DFT results

We ran r2SCAN+rVV10//rev-vdW-DF2 on Ru(PF3)5(g) + 5 (CH3)2NNH2(g) → Ru(s) + 10 HCN(g) + 5 PH3(g) + 15 HF(g) (remark: this method missed its lab check, putting depositions too far uphill) and found that its ΔE_elec of reaction is 27.60 eV, its thermodynamic driving force as ΔG of reaction at 200 °C, each gas at 1 bar is 7.17 eV, its thermodynamic driving force as ΔG of reaction at 300 °C, each gas at 1 bar is 3.52 eV and its thermodynamic driving force as ΔG of reaction at 400 °C, each gas at 1 bar is -0.15 eV. We ran CCSD(T)//ωB97X-D3(BJ) on the gas-phase dissociative electron attachment e⁻ + BMe2(OEt) → BMe(OEt)⁻ + CH3 (remark: not checked against measurements) and found that its thermodynamic threshold energy at 0 K is 4.11 eV. We ran RPBE on Al self-diffusion along the coincidence interface of Al(111) with Al2-terminated α-Al2O3(0001) (3:1 supercell match, relative rotation 30°, with the strain (2.8% and 2.8%) applied to Al2O3) (remark: the same calculation in r2SCAN missed its lab check; an idealized interface; the interface's composition is only metastable; a lower structure of the clean boundary exists) and found that its formation energy of an Al vacancy, E_f^vac is 0.68 eV and its E^f_SIA (Al) is 2.00 eV. We ran HSE06 on r2SCAN geometries on a Ga atom (bonded to 4 O at 1.84 to 1.88 Å) in amorphous indium gallium zinc oxide with an atomic ratio of In:Ga:Zn = 5:1:3 (sample 4, generated by quenching, no defect introduced) (remark: such values missed their lab check; a learned potential made the glass) and found that its ⁷¹Ga C_Q is 19.3 MHz. When MoO2Br adsorbed on Mo(110) precovered with 10.7 O per nm² (1.12 nm² cell) is calculated with r2SCAN+rVV10//rev-vdW-DF2 (remark: the same calculation in rev-vdW-DF2 missed its lab check on clean surfaces; the layer rearranges into a higher form than its reference, and a lower one may exist; the layer has a lower arrangement that the search missed), the adsorption energy, with more negative values meaning stronger binding is -4.30 eV. When the reaction Si-H + H2 → Si-H + H2 of one molecule with one Si-H bond in amorphous H12Si108 (a-Si:H, 10 at.% H) (at a 1.5 Å bond chosen as representative, where the Si under attack has one H neighbor at 1.50 Å and three Si at 2.33, 2.35 and 2.48 Å, and the leaving H is bound to 1 Si) is calculated with transition-state theory on r2SCAN+rVV10 (remark: not checked against measurements; a learned potential made the glass; other bonds change too; no tunnelling or back reaction), the common logarithm of the preexponential factor A in s⁻¹ (T = 25 °C, zero-point contribution included) is 13.1, the decadic logarithm of the rate coefficient in s⁻¹ for a molecule in the site neighbouring the bond at 400 °C is -4.5, the common logarithm of the preexponential factor A in s⁻¹ (T = 400 °C, zero-point contribution included) is 12.4, the decadic logarithm of the rate coefficient in s⁻¹ for a molecule in the site neighbouring the bond at 900 °C is 2.4 and the common logarithm of the preexponential factor A in s⁻¹ (T = 900 °C, zero-point contribution included) is 12.0. When Si0.5Ge0.5(100), with OH on each dimer's Si and H on its Ge, on alternate sides of the row, after replacing 2.4 OH per nm² by Cl (1.23 nm² cell) is calculated with RPBE//r2SCAN+rVV10 (remark: one random arrangement of the alloy; r2SCAN+rVV10 missed its lab check on level shifts), the vacuum level offset between the modified and unmodified surfaces (modified minus unmodified), referenced to the bulk-like region of the slab is 0.68 eV. When gaseous TiH(NHMe)3⁻ (doublet, anion of: hydridotris(methylamido)titanium) is calculated with ωB97X-D3(BJ), the distance between the central Ti atom and a coordinating H atom is 1.841 Å, the shortest distance from the central titanium atom to a ligand nitrogen atom is 1.974 Å, the longest centre–ligand distance r_max(Ti–N) is 1.989 Å, the smallest H–Ti–N valence angle is 108 °, the widest angle at titanium between Ti–H and Ti–N bonds is 112 ° and the smallest ∠(N–Ti–N) is 107 °. We ran r2SCAN+rVV10 on one Ar atom in Si36F8O68 model of FSG (SiOF) containing 7 atom % F (most favorable site in one cell, center to nearest glass atom 3.35 Å before insertion, shortest contact after insertion 3.36 Å for Ar–O, no thermal motion) (remark: the glass is a bond-switching model) and found that its guest harm. vib. freq. (highest, glass fixed) is 50 cm^-1, its 2nd highest harmonic normal-mode frequency of the gas species with the glass network fixed is 40 cm^-1 and its 3rd highest harmonic frequency of the guest (host atoms fixed) is 20 cm^-1. When the etch step (*O)SiF3 + HF(g) → *OH + SiF4(g) (HF breaking the last Si-O back bond; once the site has reacted with 2 HF; the site also has a dative bond to *NH2) on a-Si2N2O (1.7 NH2 nm⁻², 3.4 OH nm⁻², 3.4 NH nm⁻²) (at the Si that starts bonded to F at 1.64, F at 1.64, F at 1.67, N at 1.75 and O at 1.77 Å, whose 1.77 Å bond breaks, 1.18 nm² cell) is calculated with r2SCAN+rVV10 (remark: one patch of a glass that a learned potential made; one site of one small amorphous model; the reference surface relaxed to a lower form; the surface is metastable, as it has a lower form), the theoretical Eg of the thin slab before reaction, surface states included is 4.46 eV. We ran LAK on r2SCAN geometries on an O atom (bonded to 2 Ga and 1 Zn; 3.20 Å from the defect) at interstitial H (charge -1; as a hydroxyl; nearest metals Ga at 2.3 Å, Zn at 2.3 Å, In at 2.6 Å, Ga at 2.8 Å and Ga at 3.0 Å) in amorphous indium gallium zinc oxide with an atomic ratio of In:Ga:Zn = 1:2:1 (remark: such values missed their lab check; a learned potential made the glass; it may ionize in a larger cell; metals trap two of the electrons, and in HSE06 such forms are almost never as stable as charge +1) and found that its NQCC C_Q for ¹⁷O is 5.26 MHz. We ran r2SCAN + T-matrix and Boltzmann transport on the point defect B(i) in β-silicon nitride [P63/m, hexagonal] (defects of charge +1 at 1×10²⁰ cm⁻³, no scattering by free electrons or holes, mean over crystal directions) (remark: this method missed its lab check on dopants that give free carriers; the defect's scattering is probably a little low; this method makes the pure crystal's conductivity far too high) and found that its increase in inverse thermal conductivity at 300 K is 4.2 m K/kW. We ran r2SCAN on the point defect Ge(Al) in aluminum nitride (charge state +1) and found that its Ge off-centering distance d_off is 0.00 Å. When the gas-phase reaction GaMe2(Me-amd) → GaMe(Me-amd) + Me (Me-amd: N,N'-dimethylacetamidinato) is calculated with r2SCAN-D4//PBE0-D3(BJ) (remark: not checked against measurements), the BDE at 298 K is 298.7 kJ mol⁻¹. When the reaction BuSH → SBu* + H* (by S-H scission, opening one of the surface's Si-O bonds; BuSH = butanethiol) on a-SiO2 with 4.1 F/nm² (supercell area of 1.45 nm²) is calculated with HSE06-D3(BJ)//r2SCAN+rVV10 (remark: not checked against measurements; one patch of a glass that a learned potential made; the slab has a lower form), the reaction energy to the adsorbed products, relative to the separated reactants is -0.35 eV. When the reaction H* + H* → H2(g) (recombinative desorption) at the two atoms of one dimer (Si-H and Si-H) on fully strained Si0.25Ge0.75(001)-(2×1) on the Si lattice, H-covered, in-plane strain −3.0% (surface supercell of 2.36 nm²) is calculated with HSE06-D3(BJ)//r2SCAN+rVV10 with a ωB97M-V cluster correction (remark: not checked against measurements; one random arrangement of the alloy), the energy change of reaction, final state = separated products is 2.26 eV, the reaction energy ΔE before by-product desorption, products adsorbed is 2.18 eV and the desorption energy E_des (gaseous product) is 0.08 eV. We ran r2SCAN + spin-orbit coupling on A15 Mo3Ge [Pm-3n] (r2SCAN structure) and found that its ballistic-limit conductance per cross-sectional area, current crossing the (001) plane is 0.814 ×10¹⁵ S/m², its ballistic-limit conductance per cross-sectional area, current crossing the (110) plane is 0.770 ×10¹⁵ S/m² and its ballistic-limit conductance per cross-sectional area, current crossing the (111) plane is 0.770 ×10¹⁵ S/m². When the gas-phase metathesis WOCl4 + SiH3N(CH3)2 → WO(N(CH3)2)Cl3 + SiH3Cl is calculated with r2SCAN-D4//ωB97X-D3(BJ) (remark: not checked against measurements), the ΔH‡ (298 K, singlet path, vs. separated reactants) is 19.8 kJ mol⁻¹. When a free pair of neutral neon and zirconium atoms (different orbitals for different spins, lowest state found) is calculated with scalar-relativistic Hartree-Fock (remark: unlike r2SCAN's), the net number of unpaired spins at a separation of 0.6 Å is 2, the net number of unpaired spins at a separation of 0.8 Å is 4, the net number of unpaired spins at a separation of 0.9 Å is 4, the net number of unpaired spins at a separation of 1 Å is 4, the net number of unpaired spins at a separation of 1.1 Å is 2 and the net number of unpaired spins at a separation of 1.2 Å is 2. We ran PBEsol on r2SCAN geometries on the point defect Au(Al) in nickel monoaluminide [Pm-3m, cubic] (remark: not checked against measurements) and found that its solution energy of Au relative to bulk Au and bulk Al is 1.28 eV. When the Ge(Zr)–O(i) center in baddeleyite (zirconia) (charge +2, on the O site with 3 Zr at 2.05 to 2.16 Å, atom: Zr with 8 O at 2.06 to 2.34 Å, 2.3 Å from the defect) is calculated with r2SCAN ΔSCF (remark: such values missed their lab check, which had only other elements), the Zr 3d binding energy shift with respect to the pristine bulk is 0.53 eV, the initial-state component of the zirconium 3d XPS chemical shift, referenced to the defect-free host is 0.60 eV and the final-state contribution to the Zr 3d core-level shift relative to the perfect crystal is -0.07 eV. When Al(C2H5)3Br adsorbed on Al-terminated γ-TiAl(110) is calculated with optB88-vdW//rev-vdW-DF2 (remark: the same calculation in rev-vdW-DF2 missed its lab check), the E_form using solid Al and HBr, CH4 and H2 gases as references is 1.52 eV. We ran one-shot HSE06 on r2SCAN+rVV10 orbitals and geometries on a free-standing α-Ga2O3(0001) slab (corundum, R-3c) with 10 cation layers (indexing cell: 5.0 × 5.0 × 13.4 Å, adsorbates: none) (remark: this method missed its lab check; the k-mesh can miss a band edge) and found that its ionisation energy from the bulk band edge (mean of both faces) is 7.99 eV. We ran RPBE on a Si dangling bond (backed by three O) near the interface of SiO2 on Si(001) (model 2) (2.6 Å into the amorphous SiO2 from interface 1, total charge 0, reaction: Si• + H2O → Si-OH + H) (remark: one path at one site in one model; not checked against measurements) and found that its forward activation energy is 1.07 eV, its reverse reaction barrier is 1.11 eV and its reaction energy, ΔE is -0.05 eV. When a free pair of neutral argon and bromine atoms (lowest state found, classical two-body scattering using the repulsive portion of V(R), COM collision energy) is calculated with scalar-relativistic r2SCAN (remark: not checked against measurements), the diffusion cross section at 100 eV is 4.09 Å², the diffusion cross section at 300 eV is 2.39 Å², the diffusion cross section at 1000 eV is 1.14 Å² and the diffusion cross section at 3000 eV is 0.551 Å². When an O atom (bonded to 1 In and 2 Ga at 1.86 to 2.16 Å) in amorphous indium gallium zinc oxide with an atomic ratio of In:Ga:Zn = 2:2:1 (sample 4, generated by quenching, no defect introduced) is calculated with r2SCAN with semicore states (remark: such values missed their lab check; a learned potential made the glass), the NQCC C_Q for ¹⁷O is 4.93 MHz. We ran RPBE on rescaled r2SCAN geometries on vacancy-trapped argon in rhodium [Fm-3m, cubic] (Ar adjacent to 12 Rh, incl. vacancy formation, μ_Ar from Ar(g)) (remark: not checked against measurements) and found that its E_sol (no ZPE) is 7.25 eV and its solution energy E_sol with r²SCAN ZPE is 7.28 eV. When an In atom (bonded to 6 O; 3.65 Å from the defect) at an O vacancy (charge +2; the missing O was bonded to 1 In and 3 Zn; nearest metals In at 2.1 Å, Zn at 2.3 Å, Zn at 2.5 Å, Zn at 2.8 Å and Ga at 3.4 Å) in amorphous indium gallium zinc oxide with an atomic ratio of In:Ga:Zn = 1:1:2 is calculated with r2SCAN (remark: such values missed their lab check, which had only other elements; a learned potential made the glass), the ¹¹⁵In nuclear quadrupole coupling constant (C_Q) is -288 MHz and the electric field gradient asymmetry parameter is 0.51. When MoO2Cl2 adsorbed on a full inhibitor layer of hexanethiol (bound by HexSH → C6H13S* + ½ H2; 5.6 per nm²), less one molecule per cell, on pristine TiN(100) (1.78 nm² supercell, gas pressure 10 Pa) is calculated with transition-state theory on optB88-vdW//r2SCAN+rVV10 (remark: not checked against measurements; with estimated vibrations), the log10 θ_mol,eq (fractional, non-reactive) at 400 °C is 0.0. We ran ωB97X-D3(BJ) on gaseous Ga(CF3)3⁺ (doublet, cation of: tris(trifluoromethyl)gallium) and found that its shortest distance from the central gallium atom to a ligand carbon atom is 2.028 Å, its longest centre–ligand distance r_max(Ga–C) is 2.471 Å, its smallest ∠(C–Ga–C) is 99 ° and its maximum C–Ga–C valence angle is 162 °. We ran LDA on r2SCAN+rVV10 geometries on Y in place of Hf at the head-to-tail 90° domain wall on (011) in polar orthorhombic (Pca21) HfO2 (a twin that exchanges b and c, by the operation (a,c,b), charge -1, defect at (0.5, 0.5, 0) of the non-polar parent's cell, one defect per 74 Å² of wall) (remark: not checked against measurements; the periodic cell distorts the wall's potential step; uncorrected for its images' field, which can attract the wall) and found that its absolute value of the defect energy difference between the two domains is 0.022 eV. When the gas-phase reaction Al(CH3CH(CH3)O)(CH3)2 + cyclo[NHSiH2NHSiH2] → Al(NHSiH2NHSiH2CH3)(CH3CH(CH3)O)(CH3) (second reactant: a molecular model of a silazane ring of two Si; surface modeled: silicon nitride) is calculated with ωB97X-D3(BJ) (remark: a structure keeps a stray imaginary mode), the molar activation entropy from infinitely separated reactants along the singlet reaction path at 1 bar and 298 K is -215.4 J/(mol K) and the ΔZPE‡ (singlet, relative to separated reactants) is 11.0 kJ mol⁻¹.